crystal; system; method; remark; core-level Si 2p3/2 binding-energy shift (relative to Si bonded to N and 3 C in gaseous SiMe3(NC4H8)) [eV]; initial-state part of the Si 2p3/2 shift (relative to Si bonded to N and 3 C in gaseous SiMe3(NC4H8)) [eV]; final-state (screening) part of the Si 2p3/2 shift (relative to Si bonded to N and 3 C in gaseous SiMe3(NC4H8)) [eV]
α-cristobalite SiO₂(101) with 4.9 Q³ silanols/nm²; "Si atom (in a molecule with no bond to the surface; bonded to N and 3 C) of intact adsorbed trimethyl(pyrrolidino)silane, at a coverage of 0.61/nm²"; r2SCAN ΔSCF on r2SCAN+rVV10 geometries; not checked against measurements; 0.35; 0.96; -0.61